formula & symmetry & case & method & remark & result \\
\hline
FeTeS & Pmn21 & - & DFT (PBEsol) & - & a-axis length 3.615 Å; lattice constant b 4.801 Å; lattice constant c 5.783 Å; ρ 7.131 g cm⁻³; avg. NN distance rNN 2.332 Å; minimum distance between any two atoms 2.262 Å \\
Ga₃AsSb₂ & No. 8 & indium substituting for gallium (next to 2 As and 2 Sb), 1 in 15 & DFT (PBEsol) & - & calculated E_gap (HOMO-LUMO) 0.000 eV \\
ordered AgCuZn₀.₅Cd₀.₅ & No. 44 & - & optB88-vdW & - & calculated band gap 0.00 eV \\
ordered Sn₀.₂₅Si₀.₇₅C & No. 156 & neutral tin vacancy defect, 32-atom cell & PBE+D3(BJ) & doubtful: the moment doesn't fit the electron count, so bands are partly filled on this k-mesh & total spin magnetic moment of the cell 0.876 μB; largest single-site spin moment (m_max) 0.797 μB \\
ordered ZnS₀.₅Te₀.₅(11-20) & No. 160 & 8.1 Å film & revPBE & doubtful: it includes the strain energy of another functional's geometry & surface energy 0.07 J/m^2 \\
B20 cobalt monosilicide & No. 198 & neutral boron interstitial defect, 32-atom cell, Si-rich & r2SCAN+rVV10 & - & formation energy 3.38 eV \\
ordered In₀.₅Ga₀.₅AlSe₀.₅S₂.₅ & No. 6 & - & PET-OMat-S (machine-learned potential) & - & maximum zone-centre vibrational frequency of the computational cell 502.9 cm^-1; excess enthalpy over a mechanical mixture of Pm InGaAl₂Se₆ and Pm InGaAl₂S₆ 8.459 meV/atom \\
Hf₂Au & No. 139 & niobium substituting for hafnium, 25% Nb & DFT (PBEsol) & - & D(E) averaged from about 0.4 eV below to about 0.4 eV above EF 0.805 states/eV per atom \\